First-principles data

compound; functional; remark; adsorption energy at the step's foot, from the free atom (negative if bound) [eV]
isolated Mo atom adsorbed at the B-type ledge of Cu(111) (triangular microfacet geometry); r2SCAN+rVV10; "this method missed its lab check on metal adatoms; the adatom is metastable, as it's lower once it enters or rearranges the surface"; -3.328